First-principles data

Calculations on an O atom (neighbours Ga at 1.88 Å (which has 4 O), Zn at 1.99 Å (4 O), Zn at 2.00 Å (4 O), Zn at 2.08 Å (5 O)) in a-GaZnO (Ga:Zn = 1:5) (melt-quench model no. 5, without defects, 1 eV smearing, energy calibration from the experimental ZnO peak position) with r²SCAN with half a core hole (remark: such values missed their lab check; a learned potential made the glass) yield an oxygen K-edge XAS onset (0.25 Mb cross-section threshold) of 532.69 eV, a normalized first moment of the O K-edge XAS spectrum over 528–548 eV of 539.10 eV, an E_peak (O K-edge XAS, peak 1 of 3) of 535.5 eV, an energy position of oxygen K-edge XANES peak 2 of 3 of 537.7 eV and an energy of the 3rd of 3 absorption maxima at the oxygen K edge of 543.6 eV.

With r²SCAN with a full core hole, we obtain for an O atom (neighbours Zn at 1.97 Å (which has 5 O), Ga at 1.98 Å (5 O), In at 2.24 Å (5 O), In at 2.41 Å (5 O)) in amorphous mixed oxide of indium, gallium and zinc in the atomic proportions 2:3:1 (melt-quench model no. 4, without defects, 1 eV smearing, energy calibration from the experimental ZnO peak position) (remark: such values missed their lab check; a learned potential made the glass) an oxygen K-edge XAS onset (0.25 Mb cross-section threshold) of 531.60 eV, a normalized first moment of the O K-edge XAS spectrum over 528–548 eV of 538.47 eV, an E_peak (O K-edge XAS, peak 1 of 4) of 533.2 eV, an energy position of oxygen K-edge XANES peak 2 of 4 of 537.0 eV, an energy of the 3rd of 4 absorption maxima at the oxygen K edge of 538.8 eV and an O K-edge NEXAFS peak position (4th of 4) of 544.7 eV.

Calculations on an O atom (of a hydroxyl; neighbours In at 2.05 Å (which has 6 O), In at 2.12 Å (6 O); H at 0.978 Å; 0.98 Å from the defect) at interstitial H (charge +1; as a hydroxyl; nearest metals Ga at 2.3 Å, In at 2.5 Å, Zn at 2.5 Å, In at 2.8 Å and In at 3.4 Å) in amorphous InGaZnO4 (1 eV broadening, energy scale calibrated to ZnO's measured peak) with LAK with a full core hole on r²SCAN geometries (remark: such values missed their lab check; a learned potential made the glass; includes a lasting rearrangement of the glass) yield an oxygen K-edge XAS onset (0.25 Mb cross-section threshold) of 533.46 eV, a normalized first moment of the O K-edge XAS spectrum over 528–548 eV of 539.51 eV, an E_peak (O K-edge XAS, peak 1 of 2) of 535.8 eV and an energy position of oxygen K-edge XANES peak 2 of 2 of 539.9 eV.

With r²SCAN with half a core hole, we obtain for an O atom (of a hydroxyl; neighbours Ga at 1.87 Å (which has 4 O), Ga at 2.19 Å (5 O); H at 0.972 Å; 0.97 Å from the defect) at interstitial H (charge +1; as a hydroxyl; nearest metals Ga at 2.3 Å, Ga at 2.8 Å, Ga at 2.9 Å, Zn at 2.9 Å and Ga at 3.1 Å) in a-GaZnO (Ga:Zn = 5:1) (1 eV broadening, energies calibrated against the measured ZnO peak) (remark: such values missed their lab check; a learned potential made the glass) an oxygen K-edge XAS onset (0.25 Mb cross-section threshold) of 533.96 eV, a normalized first moment of the O K-edge XAS spectrum over 528–548 eV of 539.92 eV, an E_peak (O K-edge XAS, peak 1 of 2) of 536.8 eV and an energy position of oxygen K-edge XANES peak 2 of 2 of 540.6 eV.

Calculations on an O atom (neighbours Zn at 1.95 Å (which has 4 O), Ga at 1.95 Å (5 O), Ga at 2.02 Å (5 O), Zn at 2.03 Å (4 O)) in amorphous mixed oxide of indium, gallium and zinc in the atomic proportions 1:2:1 (melt-quench model no. 8, without defects, 1 eV smearing, energy calibration from the experimental ZnO peak position) with LAK with a full core hole on r²SCAN geometries (remark: such values missed their lab check; a learned potential made the glass) yield an oxygen K-edge XAS onset (0.25 Mb cross-section threshold) of 532.82 eV, a normalized first moment of the O K-edge XAS spectrum over 528–548 eV of 538.76 eV, an E_peak (O K-edge XAS, peak 1 of 4) of 534.5 eV, an energy position of oxygen K-edge XANES peak 2 of 4 of 536.4 eV, an energy of the 3rd of 4 absorption maxima at the oxygen K edge of 541.0 eV and an O K-edge NEXAFS peak position (4th of 4) of 545.1 eV.

Calculations on an O atom (neighbours Ga at 1.90 Å (which has 4 O), Ga at 1.99 Å (4 O), In at 2.26 Å (6 O), In at 2.41 Å (6 O)) in amorphous mixed oxide of indium, gallium and zinc in the atomic proportions 3:2:1 (melt-quench model no. 3, without defects, 1 eV smearing, energy calibration from the experimental ZnO peak position) with r²SCAN with half a core hole (remark: such values missed their lab check; a learned potential made the glass) yield an oxygen K-edge XAS onset (0.25 Mb cross-section threshold) of 532.40 eV, a normalized first moment of the O K-edge XAS spectrum over 528–548 eV of 538.37 eV, an E_peak (O K-edge XAS, peak 1 of 2) of 534.4 eV and an energy position of oxygen K-edge XANES peak 2 of 2 of 537.0 eV.